O-vacancy–2F complex near the interface of a SiO$_{2}$ overlayer on GaN(1-100), 0.7 Å deep in a-SiO$_{2}$, measured from interface 1 | HSE06 hybrid DFT (remark: one site in one model; not checked against measurements) | binding energy of 2 F relative to free atoms (positive = bound), in charge state +1 before and after: 9.07 eV | binding energy of 2 F relative to free atoms (positive = bound), in charge state 0 before and after: 9.26 eV | binding energy relative to 2 free F atoms (positive if bound), Fermi level at the VBM of GaN: 8.75 eV | binding energy vs. 2 free F atoms (bound if > 0), Fermi energy at the centre of the GaN gap: 9.26 eV | binding energy w.r.t. 2 gas-phase F atoms (positive when bound), Fermi level at the conduction band edge of GaN: 9.26 eV
O-vacancy–2F complex near the interface of an orthorhombic Hf$_{0.5}$Zr$_{0.5}$O$_{2}$(100) layer on amorphous SiO$_{2}$, 5.7 Å deep in a-SiO$_{2}$, measured from interface 1 | r2SCAN meta-GGA (remark: one site in one model; includes a wider rearrangement of the stack; not checked against measurements) | binding energy (positive if bound) relative to 2 free F atoms (Fermi level at the VBM of orthorhombic Hf0.5Zr0.5O2): 6.96 eV | binding energy (positive if bound) relative to 2 free F atoms (Fermi level at mid-gap of orthorhombic Hf0.5Zr0.5O2): 11.41 eV
an O vacancy with added 2 F near the interface of Si4O5N2 on Si(001), 0.6 Å into the amorphous Si4O5N2 from interface 1 | HISS (remark: one site in one model; its depth differs with its charge; not checked against measurements) | binding energy of 2 F relative to free atoms (positive = bound), in charge state 0 before and after: 11.69 eV | energy released on binding 2 free F atoms, E$_{F}$ = E$_{VBM}$ of Si: 11.69 eV | E$_{bind}$ (positive = bound) referenced to 2 F atoms in vacuum, E$_{F}$ = (E$_{VBM}$ + E$_{CBM}$)/2 of Si: 11.69 eV | E$_{b}$ relative to 2 isolated F atoms (E$_{b}$ > 0 if bound), E$_{F}$ at the conduction band minimum of Si: 11.69 eV
O-vacancy–2F complex near the interface of an orthorhombic HfO$_{2}$(100) layer on amorphous SiO$_{2}$, in o-HfO$_{2}$, 0.7 Å away from interface 1 | HSE06 hybrid DFT (remark: one site in one model; not checked against measurements) | binding energy (positive if bound) relative to 2 free F atoms (Fermi level at the CBM of orthorhombic HfO2): 11.93 eV